## amorphous AlF3, ligand transfer F* + TiCl4 → Cl* + TiFCl3, which hands Cl to a top Al atom (originally bonded to 5 F), surface unit cell of 1.39 nm²
r²SCAN+rVV10 results
remark: not checked against measurements; one site of one small amorphous model
E_ads of the reactant prior to reaction (more negative = stronger binding): -0.82 eV
ΔE_r from isolated reactants to desorbed products: 0.11 eV
final-state energy before desorption, relative to the separated reactants: -1.01 eV
product desorption energy: 1.13 eV

## alpha-alumina, C-Ge pair (CO–GeAl), lowest-energy configuration for each charge state
DD-r²SCAN results
remark: not checked against measurements
relaxation volume in charge state -1 with the Fermi level at the valence band maximum: 8.7 Å^3
relaxation volume at charge -1, Fermi level at the bottom of the conduction band: 0.7 Å^3
∂E^f/∂ε_biax, (001) plane, tensile ε > 0, q = -1, E_F = VBM: -346 meV/%
strain derivative of the defect formation energy for uniaxial stress along [100] (tensile strain positive), charge state -1, E_F at the VBM, minimum over defect orientations: -144 meV/%
max ∂E_form/∂ε for [100] uniaxial stress, tension positive, maximum taken over orientations, charge state q = -1, ε_F = VBM: -106 meV/%

## α-quartz silica (P3221, trigonal), Sn-vacancy pair (SnSi–VSi), N↑ − N↓ equivalent to 0 μB at q = 0 and 1 μB at q = -1
DFT-r2SCAN results
remark: the same atoms are lower as another defect; this method missed its lab check
(0/-) CTL above the VBM: 1.98 eV
(0/-) CTL below the CBM: 4.63 eV

## dissociation of adsorbed AlH(CH3) into Al(CH3)* and H* on Al-terminated ZrAl3(110) (D0₂₃ structure)
RPBE//rev-vdW-DF2 results
remark: this method puts whole depositions too far uphill
ΔE_rxn (species adsorbed separately): 0.04 eV

## nickel (Fm-3m, cubic), large 1-ML-high island on the (100)-oriented surface, unreconstructed, Wulff construction at 0 K using steps along [010] and [011]
RPBE on rescaled PBEsol geometries results
remark: the same calculation in r2SCAN+rVV10 missed its lab check
maximum-to-minimum width ratio of the island: 1.38
proportion of the island's total edge length in steps running along [010]: 4 %
proportion of the island's total edge length in steps running along [011]: 96 %

## wurtzite aluminum nitride (P63mc, hexagonal), Fe interstitial defect (Fe_i), +3 charge state with 1 unpaired e⁻
r²SCAN + T-matrix results
remark: not checked against measurements; the defect's scattering is probably a little low; a charged defect's resonance can depend on the cell's size; leaves out scattering by the defect's spin or reorientation
lowest frequency of resonant phonon scattering, identified from phase shifts, sharp or broad: 5.7 THz

## β-Si3N4(0001) with 6.0 NH2 and 6.0 NH per nm², band of the skeletal bend at Si bonded to C, N and two O (mixed with the skeletal bend at C bonded to two C and Si; skeletal bend at CH bonded to two C; the 2nd highest in wavenumber of 3 such; one mode per cell) at the reacting site after the step N-H* + SiPh(OMe)3 → N-SiPh(OMe)2* + MeOH, 1.5 nm² cell
rev-vdW-DF2 results
remark: such values missed their lab check in r2SCAN+rVV10; the product may have lower forms; less sure, as it couples to atoms that were held
band position (harmonic approximation): 481 1/cm

## monoclinic gallium oxide, Hf-vacancy pair (HfGa–VGa), Ga sites: CN = 4 to O, d_avg = 1.84 Å, and CN = 4 to O, d_avg = 1.84 Å, M = 1 μB (q = -1), 0 μB (q = -2), metastable at q = -2
HISS results
remark: it has rearranged away from the named sites; one charge is never the lowest (negative U); such values missed their lab check
emission bandwidth at 0 K for electron capture by a center of charge -1: 0.59 eV

## (0001)-oriented wurtzite-phase ZnO, surface-hydroxylated to 5.6 bridging OH groups/nm², Cl atom (bonded to 2 Zn of the surface) of reacted TaCl5 (split into Cl4Ta (on O and Zn) and Cl (on Zn)), adsorbed at a surface density of 0.92 × 10¹⁴ per cm²
r²SCAN ΔSCF on r²SCAN+rVV10 geometries results
remark: its lab check passed, but had no case like this; the slab has an unscreened polarization field; the slab's own field lowers the top's lines by roughly 0.2 eV against the substrate's; other products may be lower
Cl 2p3/2 core ionization energy (relative to the vacuum level of the surface with no adsorbate, calibrated using one experimental peak): 201.47 eV

## Al–P bond cleavage in Al(OH)2(H2O)-PH2 (a cluster model of AlP) by HF in aqueous solution, explicit solvation by 3 further H2O, 1 mol dm⁻³ etchant, direct mechanism involving no adduct, as an alternative to the lowest route found
DLPNO-CCSD(T)/CBS//B3LYP-D4 plus ωB97M-V/SMD solvation results
remark: this method missed its lab check; the metal has fewer neighbors than in many solids, so may react far more easily than its film; the metal may hold too few waters; ωB97M-V's barriers on metals are below measured ones
free energy of activation ΔG_act (25 °C, max. rise from reactants or any prior minimum): 41.0 kJ/mol

## magnesium oxide (Fm-3m, cubic), B atom occupying an O lattice site (BO), relaxed off-site B, interstitial–vacancy-like configuration, defect charge +3
PBEsol (partly with r²SCAN force constants) + T-matrix results
remark: not checked against measurements; the defect's scattering is probably a little low; a charged defect's resonance can depend on the cell's size
lowest frequency of resonant phonon scattering, identified from phase shifts, sharp or broad: 4.7 THz

## Ni2Al3 (P-3m1, trigonal), N bound to the Ni vacancy, N uptake from NH3 with H2 evolution, at a site bordered by 4 Al, counting the cost of creating the vacancy by moving one Ni to its elemental phase
r²SCAN+rVV10 on rescaled r²SCAN geometries results
remark: not checked against measurements
E_sol (no ZPE): 2.44 eV
energy of solution corrected for zero-point vibrations using r2SCAN frequencies: 2.01 eV

## a-HfO2 on a-InGaZnO4, Hf atom (bonded to 5 O at 1.98 to 2.17 Å and 1 F at 2.72 Å; bonded to the added F; 0.9 Å into the amorphous HfO2 from the interface) at an O vacancy with added F (charge +1; 0.9 Å into the amorphous InGaZnO4 from the interface) in a stack
HSE06 ΔSCF results
remark: atoms' shifts narrowly missed their lab check; one small model of the interface; includes a wider rearrangement of the stack; the frozen core made Hf's shifts 21% too large in test molecules
Hf 4f binding energy shift relative to the average inside the defect-free amorphous HfO2: 0.26 eV

## c-boron nitride, B antisite on the N site (BN), charge 0, spin 1, about Cs symmetry, nucleus: N with 4 B at 1.56 to 1.57 Å, 2.53 Å from the atom with the most spin, mean of 2 alike
PBEsol on HSE06 geometries results
remark: the ground state is unsure
isotropic part of the nitrogen-14 hyperfine tensor: 4.06 MHz
axial part b of the ¹⁴N hyperfine interaction (A∥ = a_iso + 2b): 1.51 MHz
quadrupolar coupling constant C_Q for nitrogen-14: -0.20 MHz
Voronoi spin population of the atom: 0.051 electrons

## hydroxylated rutile SnO2(110) with 4.7 terminal and 4.7 bridging OH per nm², after replacement of 9.3 OH per nm² by Br, surface unit cell of 1.29 nm²
r²SCAN+rVV10 results
remark: sensitive to the slab's thickness
mean net atomic charge (Bader) before modification, surface Sn that gains 1 added Br neighbors: 2.60 e
mean Bader charge of surface Sn bonded to 1 added Br, after modification: 2.46 e
mean interatomic distance, prior to modification, along the Sn–O back bonds that stay intact, for surface Sn binding 1 added Br: 2.078 Å
average length of the unbroken Sn–O back bonds after surface modification, for surface Sn atoms with 1 added Br attached: 2.079 Å

## the reaction HI* → H* + I* on Ru(0001) precovered with 2.9 PF3 per nm², 1.02 nm² cell
r²SCAN+rVV10//rev-vdW-DF2 results
remark: not checked against measurements
ΔE_rxn (species adsorbed separately): -2.30 eV

## porous organosilicate glass (SiCOH) with two methyl groups to three Si (modelled as Si27C18O45H54), reaction Si-CH3 + CH3OH → Si-OCH3 + CH4 of one molecule with one Si-CH3 bond, at one 1.85 Å bond picked for a low product, with the attacked Si bonded to 3 O and 1 C, and the leaving C to 3 H and 1 Si at angles of 111°, 111° and 112° to the bond
PBE0-D3(BJ) on r²SCAN+rVV10 geometries results
remark: the same calculation in r2SCAN+rVV10 missed its lab check on reaction energies; the glass is a bond-switching model
energy of reaction (referenced to the free gas and pristine glass, with the byproduct desorbed to the gas phase, negative when favorable): -1.18 eV

## indium cluster containing 2 atoms, supported on silver(111), putative global minimum, unreacted with the surface
r²SCAN+rVV10 results
remark: this method missed its lab check
E_b/n relative to isolated adatoms (positive = attractive): 0.12 eV
ΔE for detaching one adatom to infinite separation on the surface: 0.23 eV
E_b/n relative to isolated gas-phase atoms (positive = bound): 2.53 eV

## F_i in a-Ga-Zn-O (Ga:Zn = 5:1), site where it relaxes to a fluoride ion in charge state -1, F coordinated to two Ga atoms at 1.96 and 2.03 Å, E_F at the CBM, relative to ½F2
DD-PBE0 results
remark: a learned potential made the glass; not checked against measurements; one site in one model; includes a lasting rearrangement of the glass
formation energy of the defect in the -1 charge state: -4.07 eV

## neutral complex [Co(C5H7NO4)(H2O)3] in water, octahedral, quartet, ligand bound by 1 amine N and 2 carboxyl O; ligand, in any protonation state: L-glutamate
ωB97M-V/SMD//B3LYP-D4 with no outer waters results
ε_HOMO: -9.342 eV
LUMO energy level (E_LUMO, potentially a diffuse state): 0.619 eV
implicit solvation energy: -229.3 kJ/mol
dipole moment: 15.45 D

## Al3Sc (Pm-3m), L12 structure, in shear on (111) along [-1-12], other stresses relaxed
DFT-r2SCAN results
deformation energy (1.4% strain in shear): 0.9 meV atom⁻¹
deformation energy (3.5% strain in shear): 5.6 meV atom⁻¹
deformation energy (7% strain in shear): 21.8 meV atom⁻¹
deformation energy (10.5% strain in shear): 47.5 meV atom⁻¹
deformation energy (14% strain in shear): 79.5 meV atom⁻¹
deformation energy (17.5% strain in shear): 115.1 meV atom⁻¹

## the gas-phase ion-pair formation e⁻ + ZrCl3(OEt) → ZrCl3⁻ + OEt⁺ (rearranged) + e⁻
CCSD(T)//ωB97X-D3(BJ) results
remark: not checked against measurements; a ground state's spin is unsure
reaction threshold energy from thermochemistry at 0 K: 10.01 eV

## reaction TiCpCl3* → TiCl3* + (Cp)* on Si-terminated C54-TiSi2(111) precovered with 8.8 Si per nm², 1.36 nm² surface supercell
harmonic transition-state theory on rev-vdW-DF2 results
remark: this method missed its lab check on clean surfaces' barriers; may be too fast, as any rise to the separated fragments isn't counted
log10(k_f/s⁻¹) at 200 °C: -3.9
log10(k_f/s⁻¹) at 300 °C: -1.1
log10(k_f/s⁻¹) at 400 °C: 0.9
log10 of the reactive sticking coefficient at 300 °C: -13.6

## bare NiSi (010) substrate (Pnma axes, b < a, c), C atom (in C6H7; bonded to H and 2 C, and to Si of the surface) of reacted Pt(MeCp)Me3 (split into C2H6Pt (on Ni and Si), C6H7 (on Ni and Si) and CH3 (on Si)), adsorbed at a surface density of 0.89 × 10¹⁴ per cm²
r²SCAN on r²SCAN+rVV10 geometries results
remark: the thin slab distorts; the surface is metastable, as it has a lower form; other products may be lower
ground-state q_Bader(C): -0.64 e
atoms-in-molecules (AIM) charge on C with the core vacancy present and its charge counted: -1.37 e
increase in the adsorbate's Bader electron population with the core hole (an overestimate of the charge transfer): 0.72

## Zn2SnO4 (P4122) doped to 3.1×10²¹ cm⁻³ with Si on the Sn sublattice (25% of sites), periodic charge-neutral doping, pristine r2SCAN lattice constants
DFT-r2SCAN results
remark: not checked against measurements
mean Δa/a_0 (free cell): -1.338 %
fractional change in the c lattice constant if the supercell were relaxed: -1.565 %
fractional change in lattice spacing normal to c if the supercell were relaxed: -1.225 %
dopant lattice expansion coefficient β = (Δa/a)/N: -4.34 Å^3
calculated lattice-strain component of ΔE_g upon doping: 0.173 eV

## GaN (P63mc) with In on 2.78% of the Ga sites (1.2×10²¹ cm⁻³), periodic array of neutral dopants, at the undoped r2SCAN lattice, no spin-orbit coupling
DFT-r2SCAN results
remark: not checked against measurements
relative conduction band velocity at E_F assuming one electron per dopant (doped over undoped, with the dopant-array band-folding correction): 0.99
spectral weight of the unfolded conduction band at the hypothetical E_F for n = N_dopant: 98 %
In contribution to the conduction band at the energy reached by filling it with one electron per dopant: 3.1 %
fraction of the conduction band on the replaced host atom prior to doping, at the filling level for one electron per dopant: 1.0 %

## silicon-rich amorphous SiN:H network in which H makes up 13% of the atoms (Si52N56H16 cell), reaction Si-Si + HCl → Si-Cl + H-Si of one molecule with one Si-Si bond, at one 2.43 Å bond picked for a low transition state, with the attacked Si bonded to 1 H, 2 N and 1 Si, and the leaving Si to 3 N and 1 Si at angles of 91°, 98° and 145° to the bond, with the molecule beside it, before it reacts
r²SCAN+rVV10 results
remark: the glass is a bond-switching model
d(Si_attacked–Si_leaving): 2.43 Å
Si–Cl distance (attacked atom to the molecule's Cl): 3.75 Å
r(Cl_mol···H_transferred): 1.33 Å
distance d(Si–H) between the leaving and transferred atoms: 4.84 Å

## uncoated RuAl(110) substrate, ordered monolayer of the phosphonic acid C8H19O3P (R-PO(OH)2 → RPO3* + H2, R = octyl), packing density 3.19 molecules/nm², 2 per supercell
r²SCAN+rVV10 on rev-vdW-DF2 geometries results
remark: this kind of calculation missed its lab check; r2SCAN+rVV10's magnetism here may be an artefact; such changes were mostly too negative; the molecules pull a cation off the surface, and may etch it
overlayer-induced change in work function ΔW: -1.22 eV

## amorphous indium gallium zinc oxide with an atomic ratio of In:Ga:Zn = 1:4:1, O atom (bonded to 1 In and 2 Ga; 3.70 Å from the defect) at interstitial H (charge -1; as H on metal; nearest metals Ga at 1.7 Å, Ga at 1.8 Å, Ga at 2.7 Å, Ga at 2.9 Å and Zn at 3.2 Å)
LAK on r²SCAN geometries results
remark: such values missed their lab check; a learned potential made the glass; usually not the lowest form at this charge
NQCC C_Q for ¹⁷O: 5.46 MHz

## gas-phase dissociation Co(vtms)(CO)2(NO) → Co(CO)2(NO) + SiMe3(vinyl), vtms: vinyltrimethylsilane
ωB97M-V//ωB97X-D3(BJ) results
remark: not checked against measurements; spin-contaminated
0 K bond dissociation energy: 1.05 eV

## ordered Hf0.5Zr0.5O2 (Pc, monoclinic), Ga-Ta pair (GaHf–TaHf), polar orthorhombic phase, Hf and Zr in alternate (001) planes, charge -1, spin 1/2, about C1 symmetry, nucleus: O with 1 Ta at 2.11 Å, 2 Zr at 2.13 to 2.26 Å and 1 Hf at 2.27 Å, 2.11 Å from the atom with the most spin
PBEsol on HSE06 geometries results
¹⁷O hyperfine coupling (A_xx + A_yy + A_zz)/3: 1.68 MHz
anisotropic ¹⁷O hyperfine coupling constant b (A∥ = a + 2b): -3.05 MHz
C_Q(¹⁷O): 0.93 MHz
Voronoi spin population of the atom: 0.039 electrons

## otherwise hydrogen-terminated Si(110) surface, reaction SiHCl3(g) → SiHCl2* + Cl* (dissociative adsorption) at two top atoms that face each other across a trough (bare Si and bare Si), surface cell area 1.25 nm²
r²SCAN+rVV10 results
r(Si-Si), bond formed, in the product geometry: 2.37 Å
bond distance of the new Cl-Si bond in the product state: 2.09 Å